{"formula": "SrPb4Se4S", "sg": "Immm, #71", "xc": "LDA", "remark": "doubtful: it includes the strain energy of another functional's geometry", "ΔH_mix relative to SrPb4Se5 (Immm) and SrPb4S5 (Immm) [meV atom⁻¹]": 1.922}
{"formula": "SrPb4SeS4", "sg": "Imm2", "xc": "LDA", "remark": "doubtful: it includes the strain energy of another functional's geometry", "ΔH_mix relative to SrPb4Se5 (Immm) and SrPb4S5 (Immm) [meV atom⁻¹]": -0.218}